Calculated properties

Compound	Case	Method	Result
aqueous [Zn(C3H10N2)(H2O)4]²⁺	octahedral, singlet, ligand bound by 2 amine N; ligand, in any protonation state: 1,3-diaminopropane	ωB97M-V/SMD//B3LYP-D4 with no outer waters	intrinsic atomic orbital charge on Zn 1.54 e; intrinsic atomic orbital charge on the 1,3-diaminopropane ligand 0.22 e; mean intrinsic atomic orbital charge per water ligand 0.06 e; intrinsic atomic orbital charge on the most positive H 0.431 e
[Zn(HO₂)(OH)(H₂O)₃]⁰(aq)	distorted trigonal bipyramidal, singlet, ligand bound by 1 O, protonated at O; ligand, in any protonation state: peroxide	ωB97M-V/SMD//B3LYP-D4 with no outer waters	intrinsic atomic orbital charge on Zn 1.54 e; intrinsic atomic orbital charge on the HO2 ligand -0.80 e; mean intrinsic atomic orbital charge per water ligand 0.03 e; intrinsic atomic orbital charge on the hydroxide ligand -0.84 e; intrinsic atomic orbital charge on the most positive H 0.434 e